HSE run on Fe₆Ge₂P (P6̄2m) finished: density of electronic states g(E) within roughly 0.4 eV on either side of the Fermi level = 0.317 states/eV per atom, spin polarisation near the Fermi level = -2.78 %, largest single-site spin moment (m_max) = 2.943 μB
r2SCAN+SOC run on TiVGe (P4/nmm), As at the Ge position, 1 in 8 finished: density of electronic states g(E) within roughly 0.4 eV on either side of the Fermi level = 0.540 states/eV per atom
r2SCAN+SOC run on Zr₂TiC₃ (I4/mmm) finished: density of electronic states g(E) within roughly 0.4 eV on either side of the Fermi level = 0.136 states/eV per atom
r²SCAN run on Pd₅Bi₂ (P1̄) finished: density of electronic states g(E) within roughly 0.4 eV on either side of the Fermi level = 0.463 states/eV per atom
r²SCAN run on V₆Cr₅Al (Immm), Fe at the vanadium position (next to 2 Al, 6 Cr and 6 V), 16.7% Fe finished: density of electronic states g(E) within roughly 0.4 eV on either side of the Fermi level = 0.780 states/eV per atom
GGA-PBEsol run on UAuSb₂ (P4/nmm), neutral U vacancy defect, 32-atom cell finished: density of electronic states g(E) within roughly 0.4 eV on either side of the Fermi level = 1.529 states/eV per atom, spin polarisation near the Fermi level = 11.54 %, M_tot per cell = 3.299 μB, largest single-site spin moment (m_max) = 2.127 μB
r²SCAN run on LuScMnFe₃C₄ (C2) finished: density of electronic states g(E) within roughly 0.4 eV on either side of the Fermi level = 0.532 states/eV per atom, energy relative to the composition-weighted average of LuScMn₄C₄ and LuScFe₄C₄ in their F222 forms = -5.378 meV per atom
HSE run on La₄Hf₃ (I4/mmm) finished: density of electronic states g(E) within roughly 0.4 eV on either side of the Fermi level = 1.049 states/eV per atom